Computed values

Task: estimate the r2SCAN result for the 9 non-hydroxyl O atoms (those within 4 Å of the defect) at interstitial H (charge +1; as a hydroxyl; nearest metals Zn at 2.4 Å, Ga at 2.4 Å, In at 2.7 Å, Zn at 3.1 Å and In at 3.1 Å) in amorphous In-Ga-Zn oxide (In:Ga:Zn = 1:3:2) (remark: not checked against measurements; a learned potential made the glass; without the cell's charged background, about 0.2 eV higher per unit of positive charge).
Answer: average defect-induced change in the initial-state O 1s binding energy of the same atoms 0.22 eV

Q: What does r2SCAN give for the 10 non-hydroxyl O atoms (those within 4 Å of the defect) at interstitial H (charge +1; as a hydroxyl; nearest metals Zn at 2.5 Å, In at 2.6 Å, Ga at 3.0 Å, In at 3.0 Å and In at 3.2 Å) in non-crystalline InGaZnO₄ (remark: not checked against measurements; a learned potential made the glass; includes a lasting rearrangement of the glass; without the cell's charged background, about 0.2 eV higher per unit of positive charge)?
A: The average defect-induced change in the initial-state O 1s binding energy of the same atoms is -0.03 eV.

Q: What does r2SCAN give for the 21 non-hydroxyl O atoms (those within 4 Å of the defect) at an O vacancy holding two H (charge +2; as one H on metal and a hydroxyl; the missing O was bonded to 2 In and 2 Zn; nearest metals Zn at 1.8 Å, Zn at 2.3 Å, In at 2.5 Å, In at 2.6 Å and Zn at 2.8 Å) in amorphous In-Zn oxide (In:Zn = 1:3) (remark: not checked against measurements; a learned potential made the glass; without the cell's charged background, about 0.2 eV higher per unit of positive charge)?
A: The average defect-induced change in the initial-state O 1s binding energy of the same atoms is 0.11 eV.

Task: estimate the r2SCAN result for the 11 non-hydroxyl O atoms (those within 4 Å of the defect) at interstitial H (charge +1; as a hydroxyl; nearest metals Zn at 2.4 Å, Zn at 2.6 Å, Zn at 2.6 Å, Zn at 2.6 Å and Zn at 2.7 Å) in a-Ga-Zn-O (cation ratio Ga:Zn = 1:5) (remark: not checked against measurements; a learned potential made the glass; without the cell's charged background, about 0.2 eV higher per unit of positive charge).
Answer: average defect-induced change in the initial-state O 1s binding energy of the same atoms 0.14 eV

Task: estimate the PBEsol on HSE06 geometries result for the model's 4 O atoms bonded to two In and one Ga in the amorphous InGaZnO4 in a stack of amorphous SiO2 on amorphous InGaZnO4 (model 2) (remark: atoms' shifts narrowly missed their lab check; one small model of the interface).
Answer: average initial-state binding-energy shift ΔE_B of the O 1s level from its mean in the interior of the amorphous InGaZnO₄ -0.11 eV, min. initial-state O 1s CLS (vs. a-InGaZnO₄ interior average) -0.23 eV and maximum O 1s binding-energy shift in the initial-state approximation, referenced to the mean in the amorphous InGaZnO₄ interior -0.04 eV

Task: estimate the r2SCAN result for the 13 O atoms (those within 4 Å of the defect) at an O vacancy holding one H (charge +1; as H on metal; the missing O was bonded to 3 In and 1 Ga; nearest metals Ga at 2.0 Å, In at 2.3 Å, In at 2.4 Å, In at 2.5 Å and In at 2.9 Å) in amorphous multicomponent oxide with In, Ga and Zn cations in a mole ratio of 3:1:1 (remark: not checked against measurements; a learned potential made the glass; without the cell's charged background, about 0.2 eV higher per unit of positive charge).
Answer: average defect-induced change in the initial-state O 1s binding energy of the same atoms 0.20 eV

Task: estimate the r2SCAN result for the 12 O atoms (those within 4 Å of the defect) at an O vacancy (charge 0; the missing O was bonded to 1 In and 3 Zn; nearest metals In at 1.7 Å, Zn at 1.7 Å, Zn at 1.7 Å, Zn at 2.6 Å and Zn at 3.3 Å) in a-In-Zn-O (cation ratio In:Zn = 1:1) (remark: not checked against measurements; a learned potential made the glass).
Answer: average defect-induced change in the initial-state O 1s binding energy of the same atoms 0.01 eV

Q: What does r2SCAN give for the 12 non-hydroxyl O atoms (those within 4 Å of the defect) at interstitial H (charge -1; as a hydroxyl; nearest metals Zn at 2.5 Å, Ga at 2.5 Å, In at 2.7 Å, Ga at 2.8 Å and Ga at 2.8 Å) in amorphous multicomponent oxide with In, Ga and Zn cations in a mole ratio of 2:2:1 (remark: not checked against measurements; a learned potential made the glass; metals trap two of the electrons, and in HSE06 such forms are almost never as stable as charge +1; without the cell's charged background, about 0.2 eV higher per unit of positive charge)?
A: The average defect-induced change in the initial-state O 1s binding energy of the same atoms is -0.10 eV.